HSE predicts that a neutral Ga-on-Sb antisite (site 2 of 7) in GaAl6Sb7 [R3m] (42-atom cell) (remark: doubtful) has a calculated largest energy gap near the Fermi level of 0.695 eV. GGA-PBEsol gives Ru₄VSc₃ [P4/mmm, no. 123] a stiffness matrix element C33 of 301.7 GPa, a stiffness matrix element C44 of 63.32 GPa, a VRH Poisson's ratio of 0.308, a polycrystalline P-wave velocity of 5.936 km/s, a polycrystalline transverse sound velocity of 3.125 km/s and an elastic Debye temperature θD of 420.5 K. GAM predicts that a Ga substitutional on Al in AlW₂TiC₂ [P6₃/mmc, no. 194] (1 out of 8) (remark: doubtful: it includes the strain energy of another functional's geometry) has a ΔE_sub of -0.12 eV. PBEsol+D3(BJ) gives the ordered Mg₀.₅Zn₀.₅S(0 0 1) surface [Pnma, no. 62] (20.6 Å slab) an electron affinity χ of 3.64 eV. BEEF-vdW gives a Zn substitutional on Al (site 1 of 3) in SnAl₄Au₃Y₂ [C222, no. 21] (1 out of 12) an average DOS within approximately ±0.4 eV of the Fermi level of 0.348 states/eV per atom. vdW-DF2 gives the Al₂Cu₄Ag(1 0 0) surface [I4/mmm, no. 139] (4.5 Å slab) (remark: doubtful) an average DOS within approximately ±0.2 eV of the Fermi level of 0.448 states/eV per atom. HSE gives the PdFeLa₂O₆(11-20) surface [R-3, no. 148] (8.5 Å slab) (remark: not the ground state) a calculated bandgap of 0.81 eV. HSE gives CrMgRbCsH₆ [P3m1, no. 156] a net spin moment of 0.20 μ_B/atom. BEEF-vdW gives CuNi₄CoWMo [I4mm, no. 107] a net spin moment of 0.42 μ_B/atom. MACE-MPA-0 (machine-learned potential) predicts that a Ba substitutional on Sr (site 1 of 2) in α-SrSiO₃ [C2/c, no. 15] (1 out of 6) has a ΔE_sub of 0.32 eV. BEEF-vdW gives a sheet of Sn₃Zr₂S₃Se₇ [Cm, no. 8] (2-layer-thick film) (remark: doubtful) a valence band maximum below the vacuum level of 6.25 eV. rVV10 gives As substituting for S (site 4 of 5) in W3MoS5Te3 [Pm] (1 in 10) a calculated energy of the lowest unoccupied state relative to the highest occupied state of 0.000 eV. rev-vdW-DF2 gives ZnTa₂BrCl₅ [Cm, no. 8] (remark: doubtful: the average over energy may be far from the value at the Fermi level itself, and can even change the other way) an average DOS within approximately ±0.4 eV of the Fermi level of 0.346 states/eV per atom. GGA-PBEsol gives the BaHAt(1 0 0) surface [P4/nmm, no. 129] (9.4 Å slab) a calculated min. direct gap of 2.888 eV. r²SCAN+D3(BJ) gives the ordered GaP₀.₂As₀.₈(1 0 0) surface [I-4m2, no. 119] (7.9 Å slab) a calculated min. direct gap of 1.568 eV. In experiments on GaP0.2As0.8 (alloy, F-43m), the band gap is 1.67 eV (polycrystal, 1e+17 carriers per cm³, 300 K, direct, electroreflectance). AM05 predicts that an Au substitutional on Cd in CdCuAgGeSe₄ [I-4, no. 82] (1 out of 4) has a calculated energy of the lowest unoccupied state relative to the highest occupied state of 0.000 eV. GGA-PBEsol gives the NbZr₂Hf₂N₅(0 1 0) surface [Imm2, no. 44] (6.8 Å slab) an avg. NN distance rNN of 2.171 Å, a film thickness measured between the outermost atomic centers of 4.721 Å and a shortest interatomic distance d_min of 2.021 Å. EAM (force field) gives TiMoCo3Pt3 [P-4m2] a V/N of 13.8 Å3/atom. r²SCAN+rVV10 predicts that Ir substituting for Rh in RhAsS [Pca21] (1 in 8) has a calculated largest energy gap near the Fermi level of 1.408 eV and a calculated energy of the lowest unoccupied state relative to the highest occupied state of 1.408 eV. In the lab, undoped RhAsS (phase not stated) shows a band gap of 1.2 eV. r²SCAN predicts that the LaSbO₄(0 0 1) surface [C2/c, no. 15] (8.2 Å slab) has an E_surf of 1.15 J m-2. optB88-vdW gives the Ni₂PtRh(1 0 0) surface [I-4m2, no. 119] (5.5 Å slab) a workfunction of 5.15 eV. r²SCAN gives the scheelite-type ScLiF₄(0 0 1) surface (7.5 Å slab) an electron affinity χ of 2.97 eV. r²SCAN predicts that a neutral Ge vacancy in GeGa₄Se₇ [Pc, no. 7] (48 atoms/cell) has an average outward breathing displacement of the defect's nearest neighbours of 0.011 Å and a maximum host-atom displacement of 0.390 Å. HSE gives a Ge substitutional on P (site 5 of 5) in Ba₂P₇Br [P2₁/m, no. 11] (1 out of 28) a calculated largest energy gap near the Fermi level of 0.738 eV, a calculated energy of the lowest unoccupied state relative to the highest occupied state of 0.738 eV, a total spin moment per cell of 1 μB and a largest atomic spin magnetic moment of 0.230 μB.